Within DD-r2SCANH with spin-orbit coupling, Ga<sub>2</sub>BeSe<sub>4</sub> (Pmn2<sub>1</sub>) is found to have a calculated bandgap energy of 2.73 eV.
Within r²SCAN, VLaC<sub>2</sub> (Pnma) is found to have a compression modulus of 133 GPa.
In<sub>2</sub>AgZr<sub>5</sub> (I4/mcm) was studied in r²SCAN, where its net magnetization equals 0.44 μB per atom.
Ga<sub>2</sub>CaSb<sub>2</sub> (R-3m) was studied in r²SCAN, where its D<sub>calc</sub> equals 5.04 g/cm³, its energy relative to competing phases equals 15 meV atom⁻¹, its crystal binding energy relative to isolated atoms equals 3.13 eV per atom and its total DOS at the Fermi energy equals 0.04 per eV per atom.